SnSSe (space group P3m1), tellurium at the selenium position (TeSe) (site 2 of 3), sublattice concentration 1/12 | vdW-DF-cx (remark: doubtful: it includes the strain energy of another functional's geometry) | substitution energy 0.6 eV
NaLiGaH$_2$ (space group I4mm), silicon at the gallium position (SiGa), sublattice concentration 1/5 | DFT-LDA | substitution energy 0.4 eV